Simulation summary

HSE06 on r²SCAN+rVV10 geometries gives a substrate-free ZrO2 film with a thickness of 8 cation layers, cut parallel to the (001) plane of the polar Pca21 crystal (P along c, adsorption of 1 OH⁻ on the P+ surface and 1 H⁺ on the P− surface per 27 Å²) (remark: this method missed its lab check; sensitive to the arrangement of H; the k-mesh can miss a band edge) an ionisation energy I from bulk E_v at the surface with positive bound charge of 7.59 eV and an E_vac − E_VBM(bulk) at the negative polar surface of 7.36 eV. one-shot HSE06 on r²SCAN+rVV10 orbitals and geometries gives a slab model of the tetragonal Hf0.5Zr0.5O2 (001) surface (P42/nmc, free-standing, 6 cation layers) (Miller indices referred to a 3.6 × 3.6 × 5.2 Å cell, alternating Hf and Zr planes, 2 HCl adsorbed per 26 Å² cell on each surface) (remark: this method missed its lab check; sensitive to the arrangement of H; the k-mesh can miss a band edge) an ionisation energy from the bulk band edge (mean of both faces) of 9.93 eV. HSE06 on r²SCAN+rVV10 geometries predicts that a freestanding nanosheet of polar Pmn2_1-phase HfO2 with (101) faces and 6 cation layers (indexed on a 3.4 × 5.1 × 3.8 Å cell, 1×2 cell, with 1 × (O²⁻ added on the positive face and O²⁻ taken off on the negative face) per 52 Å² cell) (remark: not checked against measurements; it may have no barrier to the lower form; only metastable; the k-mesh can miss a band edge) has an IE (positive polar face) of 8.58 eV, an ionization potential (IP) of the negative polar face of 7.94 eV, a χ (P⁺ surface) of 3.96 eV, an electron affinity (EA) on the face with negative polarisation charge of 3.32 eV and a calculated E_gap (counting any surface states) of 4.62 eV.